{"formula": "clean ZnS(110) in the B3 (zinc-blende) structure", "case": "etch step SOCl2(g) → Cl (on 1 Zn) + SOCl (on 1 S) (SOCl2 breaking its S-Cl bond), surface unit cell of 1.22 nm²", "xc": "RPBE//r2SCAN+rVV10", "remark": "not checked against measurements; the saddle may be that of another motion", "activation energy from the adsorbed state [eV]": 0.30, "transition state energy with respect to the separated reactants [eV]": 0.53, "activation barrier in the reverse direction [eV]": -0.04, "overall barrier (largest rise from any state to a later one) [eV]": 0.56}
{"formula": "α-cristobalite SiO2(101) with 4.9 single silanols per nm²", "case": "reaction O-Sn(iPr)(NMe2)2* + NH3 → O-Sn(iPr)(NH2)(NMe2)* + HNMe2 (co-reactant's ligand exchange; following O-H* + Sn(iPr)(NMe2)3 → O-Sn(iPr)(NMe2)2* + HNMe2; the grafted Sn is bonded to one O of the surface), 1.63 nm² cell", "xc": "rev-vdW-DF2//r2SCAN+rVV10", "remark": "r2SCAN+rVV10 missed its lab check on barriers; a higher saddle may lie on the way; a lower path may exist; the saddle covers only part of the step", "activation energy from the adsorbed state [eV]": 0.50, "TS energy relative to isolated reactants [eV]": -0.13, "reverse activation barrier E_a,r with respect to the adsorbed products [eV]": 0.12, "overall barrier E_b (biggest climb from any state to a downstream state, up to and including desorption) [eV]": 0.87}
{"formula": "bare InP(110)", "case": "etch step SF4(g) → 2 F (each on 1 In) + SF2 (on 1 P) (SF4 breaking its S-F bond), 1.47 nm² cell", "xc": "r2SCAN+rVV10", "remark": "not checked against measurements; the saddle may be that of another motion", "activation barrier relative to the initial state [eV]": 0.09, "transition state energy with respect to the separated reactants [eV]": -0.78, "activation barrier in the reverse direction [eV]": 0.82}
{"formula": "OH/H-terminated Si(100)-(2×1) (one of each per dimer, all OH on the same side of the dimer row)", "case": "reaction O-H* + O-GaMe2* → (O)2GaMe* + CH4 (later ligand exchange; following O-H* + GaMe3 → O-GaMe2* + CH4; the grafted Ga is bonded to one O and one OH of the surface), 1.18 nm² surface cell", "xc": "RPBE//r2SCAN+rVV10", "remark": "r2SCAN+rVV10 missed its lab check on barriers", "activation energy [eV]": 1.13, "reverse activation barrier E_a,r with respect to the adsorbed products [eV]": 1.54}
{"formula": "fluorinated anatase TiO2(101), with 10.3 F per nm²", "case": "ligand transfer F* + AlCl(CH3)2 → CH3* + AlFCl(CH3), which hands CH3 to a top Ti atom (originally bonded to 4 O and 2 F), 1.16 nm² cell", "xc": "r2SCAN+rVV10", "remark": "this method missed its lab check on barriers; a higher saddle may lie on the way; its electronic state is in doubt; the path was followed in a higher electronic state", "activation energy from the adsorbed state [eV]": 0.61}
{"formula": "Ge(100) (2×1) surface with two H per dimer, one on each dimer atom", "case": "reaction Ge-H* + Ti(NMe2)4 → Ge-NMe2* + TiH(NMe2)3 (ligand's swap with surface hydrogen), surface cell area 1.28 nm²", "xc": "ωB97M-V//r2SCAN+rVV10", "remark": "not checked against measurements; a lower path may exist", "activation barrier, largest rise from a minimum to a saddle [eV]": 1.13, "E_TS relative to separated reactants [eV]": 0.37, "reverse activation energy, taken as the largest rise from a minimum to a saddle point [eV]": 0.43, "max(E_j − E_i) over all states i and later states j of the reaction path, including the desorbed state [eV]": 1.50}
{"formula": "otherwise H-covered Ge(001)-2×1", "case": "reaction Br* + H* → HBr(g) (recombinative desorption) at facing atoms of two dimer rows (Ge-Br and Sn-H), 2.56 nm² cell", "xc": "rev-vdW-DF2//r2SCAN+rVV10", "remark": "r2SCAN+rVV10 missed its lab check on barriers; a spin crossing wasn't calculated; a state with two lone dangling bonds may have a lower, spin-polarized form; no saddle was found", "activation energy [eV]": 2.05}
{"formula": "bare InAs(110) surface", "case": "etch step (*AsF)(*F)2InF → the surface without it + InF3(g) (InF3 leaving; once the site has reacted with 3 F2), surface unit cell of 1.57 nm²", "xc": "r2SCAN+rVV10", "remark": "not checked against measurements; it's only for a move to another site; the saddle covers only part of the step; the saddle may be that of another motion", "activation energy [eV]": 0.29, "reverse barrier height referenced to the adsorbed products [eV]": 0.29, "largest cumulative energy rise from any state to a later one on the reaction and desorption pathway [eV]": 2.23}
{"formula": "SrTiO3 glass", "case": "reaction Ti-O + H2 → Ti-H + H-O of one molecule with one Ti-O bond, one representative bond, r = 1.99 Å, attacked atom Ti (neighbors O ×5), leaving atom O (neighbors Ti ×2, Sr ×2, angles to the bond 86°/97°/101°)", "xc": "r2SCAN on r2SCAN+rVV10 geometries", "remark": "barely checked against measurements; a learned potential made the glass; other bonds change too; probably about 0.2 eV too low, to judge by coupled cluster on molecules; the search is unsure in glasses with a metal; reducing the cations instead may be far more favourable; includes the molecule's move from another atom, where it may react more easily", "E_a (from the molecule's lowest state next to the bond) [eV]": 1.25}
{"formula": "hydroxylated m-HfO2(-111), OH_t = 2.3 nm⁻² and OH_br = 2.3 nm⁻² (t = terminal, br = bridging)", "case": "reaction O-H* + SiH2(NEt2)2 → O-SiH2(NEt2)* + HNEt2 (first ligand exchange), surface cell area 1.31 nm²", "xc": "HSE06-D3(BJ)//r2SCAN+rVV10", "remark": "r2SCAN+rVV10 missed its lab check on barriers; a barrierless path may exist; a higher saddle may lie on the way; a lower path may exist; the reference surface relaxed to a lower form", "activation energy from the adsorbed state [eV]": 0.40, "E_TS relative to separated reactants [eV]": -1.12}
{"formula": "hydroxylated hexagonal La2O3(0001) surface with 10.0 OH/nm²", "case": "reaction OH* + MeOH → OMe* + H2O (surface group's replacement), surface cell area 1.20 nm²", "xc": "RPBE//r2SCAN+rVV10", "remark": "not checked against measurements; a higher saddle may lie on the way; the barrier may be largely the molecule's release from another site; the saddle covers only part of the step", "activation energy from the adsorbed state [eV]": 0.59, "E_TS relative to separated reactants [eV]": 0.31, "E_b,rev referenced to the adsorbed products [eV]": 0.14, "max(E_j − E_i) over all states i and later states j of the reaction path, including the desorbed state [eV]": 0.59}
{"formula": "otherwise H-covered 3C-SiC(001)-2×1", "case": "reaction Br* + H* → HBr(g) (recombinative desorption) at the two atoms of one dimer (Si-Br and Si-H), surface cell area 1.52 nm²", "xc": "r2SCAN+rVV10", "remark": "this method missed its lab check on barriers; no saddle was found", "activation energy [eV]": 3.98}
{"formula": "hydroxylated α-Al2O3(0001) with 15.3 bridging OH/nm²", "case": "reaction O-H* + MnCp2 → O-Mn(C5H5)* + CpH (first ligand exchange), surface cell area 1.37 nm²", "xc": "rev-vdW-DF2//r2SCAN+rVV10", "remark": "r2SCAN+rVV10 missed its lab check on barriers; a higher saddle may lie on the way; a spin crossing wasn't calculated; the saddle covers only a later part of the step", "activation energy from the adsorbed state [eV]": 1.75, "E_TS relative to separated reactants [eV]": -0.07}
{"formula": "amorphous InGaZnO4 with 6.9 OH per nm²", "case": "reaction O-SnCl3* + H2O → O-SnCl2(OH)* + HCl (co-reactant's ligand exchange; following O-H* + SnCl4 → O-SnCl3* + HCl; the grafted Sn is bonded to one O and one OH of the surface), 1.16 nm² cell", "xc": "RPBE//r2SCAN+rVV10", "remark": "r2SCAN+rVV10 missed its lab check on barriers; a higher saddle may lie on the way; no saddle was found; one patch of a glass that a learned potential made; other bonds change too", "activation energy from the adsorbed state [eV]": 0.88}
{"formula": "hydrogen-passivated Si0.5Ge0.5(100)-2×1 surface with a single H bonded to every dimer atom", "case": "etch step (*Ge)(*Si)(*SiH)GeH + HF(g) → (*Ge)(*SiH)GeHF + *SiH (HF breaking the Ge-Si back bond), initial d(Ge–H) = 1.54 Å, d(Ge–Si) = 2.40 and 2.46 Å, d(Ge–Ge) = 2.44 Å at the reacting Ge, cleaved bond 2.40 Å, cell area 1.22 nm²", "xc": "HSE06-D3(BJ)//r2SCAN+rVV10", "remark": "r2SCAN+rVV10 missed its lab check on barriers; one random arrangement of the alloy", "activation energy from the adsorbed state [eV]": 2.00, "TS energy relative to isolated reactants [eV]": 1.80, "backward activation energy E_a,b [eV]": 1.39, "overall energy barrier (largest rise from any state to a later one) [eV]": 2.00}
{"formula": "bare GaAs(110)", "case": "reaction PH3(g) → PH2* + H* (dissociative adsorption; PH2 goes to the Ga atom and H to the Sb atom) at two bonded surface atoms (bare Ga and bare Sb), surface cell area 1.35 nm²", "xc": "ωB97M-V//r2SCAN+rVV10", "remark": "r2SCAN+rVV10 missed its lab check on barriers", "activation energy from the adsorbed state [eV]": 1.75, "E_TS relative to separated reactants [eV]": 0.98, "ΔE‡_rev [eV]": 0.86}
{"formula": "bare (110) surface of GaP", "case": "etch step *PH2 + *PH → *P + PH3(g) (PH3 forming from PH2 and a neighbouring PH; once the site has reacted with 3 HF), 1.25 nm² supercell", "xc": "r2SCAN+rVV10", "remark": "not checked against measurements; the initial surface may have a lower form", "activation energy [eV]": 0.81}
{"formula": "otherwise H-covered GaN(0001)", "case": "reaction B(C2H5)3(g) + NH2* → NH(B(C2H5)2)* + C2H6(g) (exchange with a surface group; the two bonds swap partners) at a surface Ga atom, H on three top atoms in four, a neighbouring Ga bears H, 1.05 nm² cell", "xc": "rev-vdW-DF2//r2SCAN+rVV10", "remark": "not checked against measurements; the surface rearranged as it relaxed", "activation barrier relative to an intermediate [eV]": 1.58, "E_TS relative to separated reactants [eV]": -0.13, "E_b,rev referenced to the adsorbed products [eV]": 1.19}
{"formula": "fluorinated wurtzite ZnO(0001), with 5.6 bridging F per nm²", "case": "etch step *ZnF + *O + HF(g) + H2O(g) → *ZnF-F + *O-H + H2O(g), where F is shared with Zn and Zn (HF splitting its H-F bond over ZnF and O, with H2O as the proton's relay), at a site with one O that starts bonded to Zn at 1.94, Zn at 2.01, Zn at 2.04 and Zn at 2.05 Å, 1.08 nm² cell", "xc": "rev-vdW-DF2//r2SCAN+rVV10", "remark": "not checked against measurements; a barrierless path may exist; a higher saddle may lie on the way; the barrier may be largely the molecule's release from another site; the polar slab has an unscreened field; the saddle covers only a later part of the step", "activation energy from the adsorbed state [eV]": 1.09, "TS energy relative to isolated reactants [eV]": -0.85, "max(E_later − E_earlier) over all pairs of states on the reaction pathway, desorption included [eV]": 1.26}
{"formula": "clean Si(001)-2×1, with its top layer of As", "case": "reaction Ga (adatom) + As (top layer) → Ga (top layer) + As (adatom) (an adatom's exchange into the top layer), 2.36 nm² cell", "xc": "RPBE//r2SCAN+rVV10", "remark": "not checked against measurements", "activation energy [eV]": 1.51, "ΔE‡_rev [eV]": 1.17}
{"formula": "LiF(100)", "case": "ligand transfer F* + SiCl2(CH3)2 → Cl* + SiFCl(CH3)2, which hands Cl to a top Li atom (originally bonded to 5 F), 1.18 nm² cell", "xc": "HSE06-D3(BJ)//r2SCAN+rVV10", "remark": "r2SCAN+rVV10 missed its lab check on barriers; a lower path may exist", "activation energy from the adsorbed state [eV]": 0.91, "transition state energy with respect to the separated reactants [eV]": 0.28, "E_TS − E_intermediate for the reverse step [eV]": 0.32}
{"formula": "a-Si:H with C_H = 10 at.% (simulation cell: H12Si108)", "case": "reaction Si-Si + H2S → Si-SH + H-Si of one molecule with one Si-Si bond, for the bond that gave the lowest TS in the search", "xc": "r2SCAN on r2SCAN+rVV10 geometries", "remark": "barely checked against measurements; a learned potential made the glass; probably about 0.2 eV too low, to judge by coupled cluster on molecules", "E_a (from the molecule's lowest state next to the bond) [eV]": 0.77}
{"formula": "Al(111) clean surface", "case": "reaction Me* → CH2* + H* (ligand's decomposition on a metal; following CH4 → Me* + H), surface cell area 1.10 nm²", "xc": "RPBE//r2SCAN+rVV10", "activation energy [eV]": 1.98, "ΔE‡_rev [eV]": 0.86}
{"formula": "β-Si3N4(0001) with 6.0 × 10¹⁴ NH2/cm² and 6.0 × 10¹⁴ NH/cm²", "case": "etch step (*N)SiF3 + PF3(g) → *N(PF2) + SiF4(g) (PF3 breaking the last Si-N back bond; once the site has reacted with 2 HF), 1.50 nm² supercell", "xc": "r2SCAN+rVV10", "remark": "this method missed its lab check on barriers", "activation energy from the adsorbed state [eV]": 1.91, "TS energy relative to isolated reactants [eV]": 1.56, "back-reaction barrier from an intermediate [eV]": 2.02, "max(E_later − E_earlier) over all pairs of states on the reaction pathway, desorption included [eV]": 1.91}